Simulation summary

solid Ti(C15H21N3Si)(NMe2)2 (C15H21N3Si has SMILES Cc1c(C)c(C)[c-]([Si](C)(C)[N-]c2ncccn2)c1C), molecular crystal, space group P21/c, 8 formula units per primitive cell by rev-vdW-DF2 -> mean Ti-N bond length 1.968 Å, mean Ti-C bond length 2.410 Å, shortest non-bonded C...H distance between molecules 2.67 Å, shortest non-bonded N...H distance between molecules 2.63 Å, shortest intermolecular hydrogen–hydrogen contact distance 2.17 Å